{"compound": "thermal ALD of Mo on Mo(110) from MoO2I2, then chd", "system": "doses: 10 Pa for 2 s then 100 Pa for 10 s, with 5 s purges, chd: 1,3-cyclohexadiene", "method": "a mean-field microkinetic model on r²SCAN+rVV10//rev-vdW-DF2 (worse than guessing on published processes)", "remark": "this model missed its lab check; saturation is unsure, as dense layers rebuild the surface; no growth of Mo; that may be false, as this functional puts deposition too far uphill", "net GPC (Mo, 200 °C) [atoms/nm²]": 0.00, "net GPC (Mo, 300 °C) [atoms/nm²]": 0.00}
{"compound": "thermal atomic layer deposition of Mo3Si from MoBr4 followed by SiH2Cl2 on the Si-terminated Mo3Si(110) surface", "system": "doses: 10 Pa for 2 s then 100 Pa for 10 s, with 5 s purges", "method": "a mean-field microkinetic model on r²SCAN+rVV10//rev-vdW-DF2 (worse than guessing on published processes)", "remark": "this model missed its lab check; growth from the precursor alone may be false; some by-products' volatility is assumed; self-limited growth, off the film's composition", "net GPC (Mo, 100 °C) [atoms/nm²]": 0.16, "net GPC (Si, 100 °C) [atoms/nm²]": 0.33, "net GPC (Mo, 200 °C) [atoms/nm²]": 3.5, "net GPC (Si, 200 °C) [atoms/nm²]": 7.0}
{"compound": "thermal ALD of MoSi2 on Si-terminated tetragonal MoSi2(112) from MoH2Cp2, then Si3H8", "system": "doses: 10 Pa for 2 s then 100 Pa for 10 s, with 5 s purges", "method": "a mean-field microkinetic model on optB88-vdW//rev-vdW-DF2 (worse than guessing on published processes)", "remark": "this model missed its lab check; growth from the precursor alone may be false; the model has no sink for the precursor's carbon, so any that stays limits growth; saturation is unsure, as dense layers rebuild the surface; no growth of MoSi2, with solid SiC favoured; that may be false, as this functional puts deposition too far uphill", "net GPC (Mo, 100 °C) [atoms/nm²]": 0.00, "net GPC (Si, 100 °C) [atoms/nm²]": 0.00, "net GPC (Mo, 200 °C) [atoms/nm²]": 0.00, "net GPC (Si, 200 °C) [atoms/nm²]": 0.00, "net GPC (Mo, 300 °C) [atoms/nm²]": 0.00, "net GPC (Si, 300 °C) [atoms/nm²]": 0.00}